crystal & symmetry & functional & result \\
\hline
GaLa$_4$Te$_2$Se & #10 & r²SCAN+rVV10 & permittivity at 633 nm (ε1) 2.0; permittivity at 633 nm (ε2) 7.0 \\
Re$_2$CuKO$_8$ & #147 & r²SCAN & r2SCAN gap without the coupling 1.48 eV \\